Calculated properties

[r2SCAN+rVV10] (0001)-oriented Ge3 Te4 surface (R-3m): E_surf = 0.2 J m-2
[DFT-r2SCAN] (11-23)-oriented Cd1 Mg2 Sb6 Sr3 Zn3 surface (P31m): E_surf = 0.4 J m-2